Simulation summary

pristine InAs(110), etch step *In + *AsH2 + HBr(g) → *In-Br + AsH3(g) (HBr turning AsH2 into AsH3; once the site has reacted with 2 HBr), 1.57 nm² cell by r²SCAN+rVV10 (remark: not checked against measurements; a higher saddle may lie on the way; a lower path may exist; includes a rearrangement after desorption; the saddle covers only a later part of the step) => largest forward energy span between any two states of the reaction profile, including desorption 0.54 eV
reaction Rh(CH2CHCHCH2)(Cp)* + O* → Rh(CH2CHCHCH)(Cp)* + OH* on Rh(111) by harmonic transition-state theory on rev-vdW-DF2 (remark: this method missed its lab check on barriers; an adsorbate's ring lies on the surface, and has nearly left its metal) => log10(kf/s⁻¹) at 200 °C, per site at unit coverages -1.6, log10(kf/s⁻¹) at 300 °C, per site at unit coverages 0.9, log10(kf/s⁻¹) at 400 °C, per site at unit coverages 2.6
cubic Y2O3 (space group Ia-3), Sb on Y's site, on the Y site with 6 O neighbours at a mean 2.28 Å, net spin 1 μB at charge -3 and 0 μB at charge -4 by DD-r²SCAN (remark: it has rearranged away from the named sites; one charge is never the lowest (negative U); the same atoms are lower as another defect) => generalised configuration coordinate offset ΔQ between the -3 and -4 charge states 3.05 amu^½ Å, max. atomic displacement, -3/-4 0.22 Å
clean Si(111)-(2×2) adatom–rest-atom surface, surface Si atom (bonded to H and 3 Si; 1.2 Å below the adsorbate-free surface's top heavy atom) beside reacted HF (split into F (on Si) and H (on Si)), coverage 0.65 per nm² by r²SCAN+rVV10 (remark: the real surface's full reconstruction is left out; other products may be lower) => internuclear distance of the silicon-hydrogen bond 1.50 Å, minimum Si–Si bond length 2.38 Å, d_max(Si–Si) 2.40 Å
a shorted capacitor of polar (Pca21) Hf0.5Zr0.5O2 (001) between Mo(110) electrodes, 8 cation planes thick, ordered alloy, bcc Mo strained to fit the film, abrupt single-domain model, polarization counted from cubic fluorite, with W in place of the metal of the electrode's first plane at its top interface by r²SCAN+rVV10 (remark: not checked against measurements) => ferroelectric modulation of the two-interface mean electron barrier (P↑ minus P↓) 0.23 eV, excess energy of the P↑ state over the P↓ state -0.23 J/m2, first-order estimate of the voltage applied to the top electrode for equal stability of both polarities 0.20 V
amorphous oxide of Ga and Zn in the atomic ratio 5:1, Ga atom (bonded to 4 O; 2.47 Å from the defect) at an O vacancy with one H 4.0 Å away (charge +1; as H on metal; the missing O was bonded to 3 Ga; the metals nearest to the vacant site are Ga at 1.7 Å, Ga at 2.1 Å, Ga at 2.4 Å, Ga at 3.0 Å and Ga at 3.4 Å) by LAK on r²SCAN geometries (remark: such values missed their lab check; a learned potential made the glass; includes a lasting rearrangement of the glass; the sign means little, as η is near 1) => C_Q(⁷¹Ga) 16.1 MHz
cubic SrTiO3 (Pm-3m) doped with Ta on 12.5% of the Ti sites (2.1×10²¹ cm⁻³), periodic array of neutral dopants, at the undoped r2SCAN lattice, no spin-orbit coupling by LAK on r²SCAN geometries (remark: not checked against measurements; forms that distort the whole host were lower) => EF − EC 0.233 eV
reactant complex of the gas-phase protolysis ScCp2Cl + N2H4 → Sc(NH2NH)Cp2 + HCl, singlet by PBE0-D3(BJ)//ωB97X-D3(BJ) (remark: not checked against measurements) => H − H(separated reactants) at 298 K -102.1 kJ mol⁻¹
gaseous ZrCl3(OiPr), name: trichloro(isopropoxo)zirconium by binary-encounter-Bethe (BEB) theory on G0W0 levels//ωB97X-D3(BJ) (remark: not checked against measurements) => maximum total EI cross section 24.3 Å², E(σ_max) for electron-impact ionization 74 eV
rhombohedral barium titanium oxide, nickel replacing barium (Ni_Ba) by HSE06 (remark: a charge may not be stable; the carriers may be the host's own; this method missed its lab check) => minimum stable charge state -2 e
perovskite-type BaTiO3/BaZrO3 superlattice with (111) interfaces, 1 and 1 cation planes in turn, stress-free, space group Fm-3m by r²SCAN+rVV10 (remark: not checked against measurements) => normalized projection of the VBM onto O atoms 0.99, proportion of the conduction band edge derived from titanium states 0.72, proportion of the conduction band edge derived from zirconium states 0.22
Si at the Σ5 (210)[001] symmetric tilt grain boundary in fcc Al, substituting for Al, 5.61 solute atoms per nm² by r²SCAN + Landauer transport (remark: this method missed its lab check on pure metals' clean boundaries; the solute changed the boundary's structure; may not be converged) => ΔγGB (specific resistance change from the clean GB) -0.009 fΩ m², specific resistance 0.428 fΩ m², mean electron reflection probability 37.7 %, Landauer conductance divided by cross-sectional area 0.8799 ×10¹⁵ S/m²
a-In-W-O (In:W = 14:1) containing an H_i defect, 156-atom sample no. 4 by DD-PBE0 (remark: a learned potential made the glass; not checked against measurements) => E_CBM − ε(+1/-1) for the lowest-energy site at each q (hydride only at q = -1) -0.89 eV, +1/-1 transition level depth below the conduction band edge, from the global-minimum site of each charge state -0.42 eV
Ti (space group P63/mmc), free-standing 1.78 nm thick (10-10) film, 14 atomic layers, both faces Ti-terminated and cut 0.85 Å above the next layer, 300 K, current along [1-210] by PBEsol on rescaled r²SCAN geometries (remark: not checked against measurements; functionals differ widely on its moments) => ballistic-limit G/W 15.4 G₀/nm, ballistic conductance per unit cross-sectional area 0.680 ×10¹⁵ S/m², area-normalized ballistic conductance relative to bulk 1.04, conductivity ratio σ/σ_bulk assuming equal, constant relaxation times 0.814, relative contribution of the majority spin channel to the total ballistic conductance 56 %
amorphous phase of In-Ga-Zn-O with 1:3:6 cation stoichiometry, O atom (bonded to 3 Ga at 1.86 to 2.00 Å), defect-free, quenched sample 5 by HSE06 on r²SCAN geometries (remark: such values missed their lab check; a learned potential made the glass) => ¹⁷O quadrupolar coupling constant C_Q 3.82 MHz
CH3CH2CH2CH2(ads) on TiSi(210) (Si-term., b < c < a) by rev-vdW-DF2 => total net Bader charge summed over the adsorbate atoms -0.65 e, ΔΦ_ads at an area of 0.97 nm² per adsorbate -0.65 eV, top harmonic vibrational frequency of the adsorbed species 3014 cm⁻¹
magnesium aluminium oxide spinel (space group Fd-3m, cubic), rhenium replacing aluminum (Re_Al) by HSE06 (remark: a charge may not be stable) => minimum stable charge state -2 e
fluorinated wurtzite ZnO(10-10), with 11.9 F per nm², surface Zn atom (bonded to 2 F and 3 O; 1.3 Å below the adsorbate-free surface's top heavy atom) beside reacted XeF2 (split into FXe (on O) and F (on Zn)), coverage 0.75 per nm² by r²SCAN ΔSCF on r²SCAN+rVV10 geometries (remark: its lab check passed, but had no case like this; the surface is metastable, as it has a lower form; its calibration, in a metal, may not carry over; other products may be lower) => BE(Zn 2p3/2) relative to E_vac of the surface prior to adsorption (single-line experimental calibration) 1028.43 eV
HCOOH* dissociation to COOH* + H* on N(CH3)2/Mo(110) with 2.7 N(CH3)2 species/nm², 1.12 nm² cell by rev-vdW-DF2 (remark: this method missed its lab check on clean surfaces' barriers; any barrier to entering the layer is left out) => saddle-point energy with respect to the gaseous reactant -1.26 eV
β-Si3N4(0001) with 6.0 NH2 and 6.0 NH per nm², band of the antisymmetric N-C stretch of CH3 bonded to N (one mode per cell) at the reacting site after the step N-H* + SiMe3(NMe2) → N-SiMe2(NMe2)* + CH4, 1.5 nm² cell by rev-vdW-DF2 (remark: the product may have lower forms) => average length of the bonds undergoing the stretching vibration 1.457 Å
short-circuited asymmetric capacitor of tetragonal PbTiO3 (001) (P4mm) on SrRuO3(001) with SrO termination, topped by Ir(001), 17 cation planes thick, ending in TiO2, cubic perovskite SrRuO3 and fcc Ir strained to fit the film, abrupt single-domain model, polarized away from the top interface, planes counted from the interface that the polarization points away from by r²SCAN+rVV10 (remark: not checked against measurements) => LDOS at EF (cation plane 1) 0.14 per eV per cation, LDOS at EF (cation plane 2) 0.0048 per eV per cation, LDOS at EF (cation plane 3) 0.0039 per eV per cation, LDOS at EF (cation plane 4) 0.00027 per eV per cation, LDOS at EF (cation plane 5) 0.00015 per eV per cation, LDOS at EF (cation plane 6) 2.9e-05 per eV per cation
protolytic cleavage of a ligand from MoBr4 by (CH3)3CNH2 yielding Mo((CH3)3CNH)Br3 and HBr in the gas phase by transition-state theory with Eckart tunneling on ωB97M-V//ωB97X-D3(BJ) (remark: this method missed its lab check on rates) => log₁₀ reaction probability per collision (100 °C, high-pressure limit) -10.8, log₁₀ reaction probability per collision (200 °C, high-pressure limit) -9.7, log₁₀ reaction probability per collision (300 °C, high-pressure limit) -8.9, log₁₀ reaction probability per collision (400 °C, high-pressure limit) -8.4
bare MgO(100), recoil ejection of O from the surface, kick 50° from the outward normal at a random open azimuth to the O atom, which has 5 O-Mg bonds to the surface and is outermost, 1.41 nm² cell at 0 K by r2SCAN (remark: not checked against measurements) => neutral O removal energy at frozen geometry 9.51 eV
the aqueous cleavage of the Si-Si bond of SiH3-SiH3 (a cluster model of silicon) by F⁻, 4 further explicit waters, etchant at 1 mol/L, associative path by ωB97M-V/SMD//B3LYP-D4 (remark: this method missed its lab check) => ΔEel(separated reactants → product complex) -95.3 kJ mol⁻¹
amorphous phase of In-Ga-Zn-O with 2:1:3 cation stoichiometry, Zn atom (with a share of the trapped electrons; neighbours O at 2.02, 2.08 and 2.10 Å; nearest metal Zn at 2.43 Å; 1.63 Å from the defect) at an O vacancy (charge 0; the missing O was bonded to 1 In, 1 Ga and 2 Zn; nearest metals Zn at 1.6 Å, Zn at 1.6 Å, In at 2.0 Å, Ga at 2.3 Å and Zn at 3.3 Å) by LAK on r²SCAN geometries (remark: such values missed their lab check; a learned potential made the glass) => ⁶⁷Zn quadrupolar coupling constant C_Q 22.2 MHz, electric-field-gradient (EFG) asymmetry η 0.11
AlI3(a) → AlI2(a) + I(a) on Al-terminated Al3Ti(110) predosed to a coverage of 17.9 Ti atoms/nm², 1.4 nm² cell by harmonic transition-state theory on RPBE//rev-vdW-DF2 (remark: the surface itself rearranges; the program warned about an electronic state; the saddle is mainly another motion than the bond's breaking; may be too fast, as any rise to the separated fragments isn't counted; further bonds break past the saddle) => log10 of the reactive sticking probability at 300 °C 0.0
reaction 3/2 [Cu(Me-amd)]2(g) + 3 [Al(CH3)2Cl]2(g) → Cu3Al(s) + 3 Al(Me-amd)Cl2(g) + 2 Al(CH3)3(g) + 6 CH3(g), Me-amd: N,N'-dimethylacetamidinate by rev-vdW-DF2 (remark: this method missed its lab check, putting depositions too far uphill) => reaction energy without zero-point or thermal corrections 8.12 eV, Gibbs free energy of reaction at 200 °C and 1 bar partial pressure of each gas 2.40 eV, Gibbs free energy of reaction at 300 °C and 1 bar partial pressure of each gas 1.34 eV, Gibbs free energy of reaction at 400 °C and 1 bar partial pressure of each gas 0.31 eV
second transition state in the aqueous cleavage of the Si-Si bond of SiF3-SiH2CH3 (a cluster model of carbon-doped silicon) by water, 3 further explicit waters, in pure water, associative path; at this point: Si-O forms by ωB97M-V/SMD//B3LYP-D4 => Wiberg bond index (WBI) for the Si-Si bond to the departing group 0.90, IAO partial charge of the central Si 1.61 e, IAO atomic charge on the departing Si atom 0.56 e, Wiberg index of the developing Si···O bond 0.11
amorphous oxide of In and Ga in the atomic ratio 3:1, O atom (bonded to 4 In at 2.17 to 2.53 Å), defect-free, quenched sample 6 by HSE06 on r²SCAN geometries (remark: such values missed their lab check; a learned potential made the glass) => ¹⁷O quadrupolar coupling constant C_Q 3.53 MHz
antiparallel bilayer of GaSe-type AlS on HfS2 sliding from AbC AccA to AbC BaaB stacking, sites lettered from the bottom, anions in capitals, strained to a common lattice by optB86b-vdW (remark: not checked against measurements; this method probably binds layers somewhat too strongly) => interlayer binding energy (in AbC AccA stacking) 20.91 meV/Å², sliding barrier per unit cell out of AbC AccA stacking 18.54 meV per unit cell, sliding barrier per area out of AbC AccA stacking 1.665 meV Å⁻², sliding barrier per unit cell out of AbC BaaB stacking 6.71 meV per unit cell
near-interface V_O in a Hf0.5Zr0.5O2/SiO2/Si(001) heterostructure, 3.6 Å into the amorphous Hf0.5Zr0.5O2 from interface 2, the first interface of SiO2 with Hf0.5Zr0.5O2, at a site bonded to 1 Hf + 3 Zr by HSE06 (remark: one site in one model; one charge is only metastable; the glass itself may hold the carrier; the defect moves or rebonds away from this site; not converged with the cell's size; a lower structure may be missing; this method missed its lab check; includes rebonding) => mass-weighted structural difference between the equilibrium geometries in charge states +2 and 0 12.0 amu^½ Å
InGaZnO4 in the amorphous phase, O atom (bonded to 2 In and 2 Zn; 3.60 Å from the defect) at an O vacancy holding one H (charge -1; as H on metal; the missing O was bonded to 3 In and 1 Zn; nearest metals In at 2.1 Å, In at 2.1 Å, In at 2.4 Å, Zn at 2.4 Å and Zn at 3.0 Å) by HSE06 on r²SCAN geometries (remark: such values missed their lab check; a learned potential made the glass; it may ionize in a larger cell; metals trap two of the electrons, and in HSE06 such forms are almost never as stable as charge +1) => ¹⁷O quadrupolar coupling constant C_Q -2.82 MHz